Calculated properties

Crystal & Symmetry & Functional & Volume per atom [Å^3/atom] \\
\hline
FePdSb₄ & P2₁/c, monoclinic & DFT-PBEsol & 21.2 \\
Ti₄VGe₃ & I4/mcm, tetragonal & PET-OMAD-S (machine-learned potential) & 15.0 \\
FeRh₄Si₂ & R-3m, rhombohedral & DFT-PBEsol & 13.5 \\
SrMg2Pt & R3m & DFT-r2SCAN & 26.3 \\